Computed values

CrN (chromium nitride) (#187), fixed MoN cell; r2SCAN; average nearest-neighbor distance ⟨d_NN⟩ 2.182 angstrom; average distance from the Cr site to its 6 nearest neighbors 2.182 angstrom